Computed values

PBEsol+DMFT predicts that a neutral Ga vacancy (Vac_Ga) (site 2 of 2) in Fe4Ga3V (I4/mmm) (simulation box of 32 atoms) has a maximum long-time d-shell magnetic moment in the paramagnetic phase of 0.912 μ_B and a maximum instantaneous local moment of a d shell of 1.949 μ_B. PBEsol+DMFT gives Br2Cl4K2Mn (I4/mmm) a maximum long-time d-shell magnetic moment in the paramagnetic phase of 3.298 μ_B and a maximum instantaneous local moment of a d shell of 3.505 μ_B. PBEsol+DMFT predicts that the (110) facet of Fe2NbV (P4/mmm) (d_slab = 3.9 Å) has a maximum long-time d-shell magnetic moment in the paramagnetic phase of 0.549 μ_B, a maximum instantaneous local moment of a d shell of 1.927 μ_B and a quasiparticle mass enhancement of 1.587. PBEsol+DMFT gives Co4Ti3V (P4/mmm) a maximum long-time d-shell magnetic moment in the paramagnetic phase of 0.668 μ_B, a maximum instantaneous local moment of a d shell of 2.045 μ_B and a quasiparticle mass enhancement of 1.889. PBEsol+DMFT gives MgNi2Si2Y (P-3m1) a maximum long-time d-shell magnetic moment in the paramagnetic phase of 0.038 μ_B, a maximum instantaneous local moment of a d shell of 0.956 μ_B and a quasiparticle mass enhancement of 1.113. PBEsol+DMFT predicts that FeNi3S4 (P-43m) has a maximum long-time d-shell magnetic moment in the paramagnetic phase of 0.786 μ_B and a maximum instantaneous local moment of a d shell of 1.974 μ_B. PBEsol+DMFT predicts that Zr7CrN8 (R-3m) has a maximum long-time d-shell magnetic moment in the paramagnetic phase of 2.449 μ_B and a maximum instantaneous local moment of a d shell of 2.776 μ_B. PBEsol+DMFT predicts that the (001) facet of CoRh4 (C2/m) (d_slab = 5.6 Å) has a maximum long-time d-shell magnetic moment in the paramagnetic phase of 1.104 μ_B, a maximum instantaneous local moment of a d shell of 1.756 μ_B and a quasiparticle mass enhancement of 1.760.